Simulation summary

Calculations on CH10Cl3MnNO2 in No. 14 with DFT-HSE06 yield a theoretical smallest direct gap of 5.66 eV. With r²SCAN+SOC, we obtain for delafossite CuRhO2 in R-3m a SOC-induced valence-band spin splitting of 0.00 meV, a linear spin-splitting coefficient for holes of 0.00 eV Å, a spin-splitting energy ΔE (CB) of 0.00 meV and a k-linear conduction-band spin-splitting coefficient of 0.00 eV Å. Calculations on C33H20 in No. 82 with r²SCAN+rVV10 yield a nearest-neighbour C–H distance of 1.07 angstrom and a NN C–C separation of 1.21 angstrom. With DFT-r2SCAN, we obtain for Nb2Te3O11 in No. 18 an O 2p PDOS per atom integrated over occupied states of 4.9 and an oxygen 2p band centre (filled states only, valence band top at zero) of -2.87 eV. Calculations on BaPdH2Cl8 in P-1 with r²SCAN+rVV10 yield a V_zz(Ba) of -7.77 ×10²¹ V/m², a quadrupole asymmetry parameter for barium of 0.44, an unsigned quadrupole coupling constant (QCC) of Ba of 44.3 MHz, a highest Ba NQR frequency of 22.9 MHz, a V_zz(H) of 1.72 ×10²¹ V/m² and a quadrupole asymmetry parameter for hydrogen of 0.03. With r²SCAN shifted to the HSE06 gap, we obtain for BaWO4 in Cmcm an absorption threshold for vertical transitions at α = 1 μm⁻¹ of 4.14 eV, a theoretical blueshift of the absorption onset from the bandgap of 0.66 eV, an absorption threshold for vertical transitions at α = 10 μm⁻¹ of 4.44 eV, an α at 589 nm (direct transitions only) of 0.00 per μm and a photovoltaic efficiency limit of a 0.5 μm film from direct optical transitions of 0.0 %. With DFT-r2SCAN, we obtain for Zr3Ni4 in R-3 a density of states at the Fermi energy of 0.56 per eV per atom. Calculations on MoRu3 in P63/mmc with DFT-r2SCAN yield an Im ε_inter at ħω = 0.5 eV of 123, an Im ε_inter at ħω = 0.75 eV of 51, an Im ε_inter at ħω = 1 eV of 55, an Im ε_inter at ħω = 1.25 eV of 48, an Im ε_inter at ħω = 1.5 eV of 39 and an Im ε_inter at ħω = 2 eV of 43. With DFT-r2SCAN, we obtain for Ta2Co3Rh3 in No. 47 an absolute value of the spin moment μ_S at the Ta site (SOC included) of 0.25 μB and a total m_s (with SOC) of 3.49 μB per formula unit. Calculations on CaMg5 in No. 65 with DFT-r2SCAN yield a real permittivity ε′ at 633 nm of -20 and an imaginary part of the dielectric function at 633 nm of 9.5. Calculations on Ni3IrZn in P21/c with DFT-r2SCAN yield a V_zz(Zn) of 2.68 ×10²¹ V/m², a quadrupole asymmetry parameter for zinc of 0.75, an unsigned quadrupole coupling constant (QCC) of Zn of 7.91 MHz and a highest Zn NQR frequency of 2.18 MHz. Calculations on C11H9F2N5OS in No. 2 with r²SCAN+rVV10 yield a nearest-neighbour C–S distance of 1.67 angstrom. Calculations on thallium monochloride in No. 63 with r²SCAN+rVV10 shifted to the HSE06 gap yield a long-wavelength index of refraction of 2.22, a high-frequency dielectric constant of 4.91, a real refractive index (589 nm) of 2.33, a birefringence Δn at long wavelengths of 0.113, a birefringence (λ = 589 nm) of 0.144 and an Abbe no. of 14. In the lab, TlCl (CsCl type, Pm-3m) shows an electronic permittivity of 5.1 (infrared reflectivity oscillator fit). In the lab, TlCl (Pm-3m) shows a refractive index of 2.247 (at 589 nm, 298 K). Calculations on Sr2PdSnO6 in P21/c with r²SCAN+SOC yield a SOC-induced valence-band spin splitting of 0.00 meV, a linear spin-splitting coefficient for holes of 0.00 eV Å, a spin-splitting energy ΔE (CB) of 0.00 meV and a k-linear conduction-band spin-splitting coefficient of 0.00 eV Å. With r²SCAN+rVV10, we obtain for La2SnBi in No. 63 an Im ε_inter at ħω = 0.5 eV of 19, an Im ε_inter at ħω = 0.75 eV of 16, an Im ε_inter at ħω = 1 eV of 17, an Im ε_inter at ħω = 1.25 eV of 11, an Im ε_inter at ħω = 1.5 eV of 12 and an Im ε_inter at ħω = 2 eV of 13. Calculations on Ti3Te5 in P-1 with r²SCAN+rVV10 yield a cell volume per atom of 25.9 Å3/atom.